At the r2SCAN meta-GGA level, an O atom (bonded to 2 In and 2 Zn; 3.37 Å from the defect) at an O vacancy holding one H (charge +1; as H on metal; the missing O was bonded to 2 In and 1 Zn; nearest metals Zn at 1.9 Å, In at 2.1 Å, In at 2.3 Å, Ga at 3.2 Å and Ga at 3.3 Å) in InGaZnO4 (amorphous, quench rate = 270 K/ps) (remark: such values missed their lab check; a learned potential made the glass) shows a ¹⁷O QCC (C_Q) of 2.93 MHz and a η (EFG) of 0.71.